Computed values

Calculations on hexagonal Bi$_2$GaInS$_6$ (space group P-6m2, No. 187) (ε_[0001] = +3%, uniaxial) with DFT (PBEsol) yield a ⟨ε$_⊥$⟩ of -1.060 %. With SevenNet-l3i5 (machine-learned potential), we obtain for ScGaO3 (space group R32) (+1.2% biaxial strain in the (0001) plane) a lowest Γ-point phonon frequency excluding acoustic modes (imaginary reported as negative) of 151.4 1/cm.